Q: What does SevenNet-0 (machine-learned potential) give for ordered In0.25Ga0.25Al0.5N in C2/m?
A: The energy of formation is -0.50 eV/atom.

Task: estimate the LAK result for SbAl7P2As6 in Pm (remark: doubtful: it includes the strain energy of another functional's geometry).
Answer: energy of formation -0.44 eV/atom

Q: What does WC give for TaVO5 in Pmc21 (remark: doubtful: it includes the strain energy of another functional's geometry)?
A: The energy of formation is -2.48 eV/atom.

Task: estimate the HSE result for Sc5P4Sb in R-3m (remark: doubtful: it includes the strain energy of another functional's geometry).
Answer: energy of formation -1.57 eV/atom

Task: estimate the LDA result for HgZn5Te6 in P3m1 (remark: doubtful: it includes the strain energy of another functional's geometry).
Answer: energy of formation -0.18 eV/atom

Task: estimate the r²SCAN result for PdAu2In4 in R-3m.
Answer: energy of formation -0.35 eV/atom

Q: What does GGA-PBEsol give for PdAu2 in C2/m?
A: The energy of formation is -0.08 eV/atom.

Q: What does GGA-PBEsol give for LuPd5Ge2 in Immm?
A: The energy of formation is -0.65 eV/atom.

Q: What does r²SCAN give for NbRu2Ni in P4/mmm?
A: The energy of formation is -0.23 eV/atom.

Q: What does HSE give for Rh2CoGe in I4/mmm (remark: doubtful: it includes the strain energy of another functional's geometry)?
A: The energy of formation is -0.58 eV/atom.

Q: What does MACE-MPA-0 (machine-learned potential) give for WSi4C5 in R3m?
A: The energy of formation is -0.10 eV/atom.

Task: estimate the rev-vdW-DF2 result for Pd2NiSb4 in R-3m (remark: doubtful: it includes the strain energy of another functional's geometry).
Answer: energy of formation -0.23 eV/atom

Task: estimate the r²SCAN result for YPdGeSi in Cmcm.
Answer: energy of formation -0.83 eV/atom

Q: What does GGA-PBEsol give for Sc2TiO3 in P-3m1?
A: The energy of formation is -2.87 eV/atom.

Q: What does GGA-PBEsol give for TaTi2 in Fd-3m?
A: The energy of formation is 0.20 eV/atom.

Q: What does OFR2 give for Fe7Ru in Fm-3m (remark: doubtful: it includes the strain energy of another functional's geometry)?
A: The energy of formation is 0.25 eV/atom.